DFT results

Calculations on interstitial Fe in monoclinic HfO2 in P21/c (net spin 3 μB at charge +3 and 4 μB at charge +2) with DD-r²SCAN (remark: a lower electronic state was found; such values missed their lab check) yield a vertical optical emission energy, conduction band to defect, charge +3 before capture of 3.04 eV and a vertical optical ionization energy, electron to the conduction band, initial charge state +2 of 5.84 eV.
With r2SCAN, we obtain for As<sub>Si</sub>-V<sub>Si</sub> in 4H-CSi (Si_k–Si_k site pair, M(q = -1) = 2 μ_B, M(q = -2) = 1 μ_B) (remark: the spin is unsure; such energies were too low in their lab check) a vertical optical emission energy, conduction band to defect, charge -1 before capture of 0.38 eV, a vertical optical ionization energy, electron to the conduction band, initial charge state -2 of 0.95 eV, a vertical emission energy for radiative hole capture at charge state -2 of 1.66 eV and a vertical photoionisation energy for hole release from charge state -1 of 2.23 eV.
With HISS, we obtain for the point defect Mg<sub>Zr</sub> in monoclinic O<sub>2</sub>Zr in P2<sub>1</sub>/c (total magnetization (μB): 1 for q = -1, 0 for q = -2) (remark: one charge is never the lowest (negative U); such values missed their lab check) a vertical optical emission energy, conduction band to defect, charge -1 before capture of 2.92 eV and a vertical optical ionization energy, electron to the conduction band, initial charge state -2 of 6.01 eV.
With DD-r²SCAN, we obtain for the point defect W<sub>Al</sub> in wurtzite AlN (total magnetization (μB): 3 for q = 0, 4 for q = -1) (remark: the spin is unsure; such values missed their lab check) a vertical optical emission energy, conduction band to defect, charge 0 before capture of 0.85 eV, a vertical optical ionization energy, electron to the conduction band, initial charge state -1 of 2.59 eV, a vertical emission energy for radiative hole capture at charge state -1 of 4.06 eV and a vertical photoionisation energy for hole release from charge state 0 of 5.80 eV.